{"compound": "O vacancy with added NH near the a-La₂O₃/a-SiO₂ interface", "system": "1.8 Å into the a-La₂O₃ from interface 1", "method": "HISS", "remark": "one site in one model; the glass itself may hold the carrier; the passivant doesn't stay bonded at the defect; its depth differs with its charge; the same calculation in HSE06 missed its lab check", "E(0/-2) − E_V, with E_V of amorphous La₂O₃ [eV]": 4.59}